Calculated properties

Ga₅AlAs₂Sb₄ (space group Pm, no. 6), neutral vacant antimony site (site 3 of 4), 24-atom cell, from the pure elements / r2SCAN+D3(BJ) / formation enthalpy 3.13 eV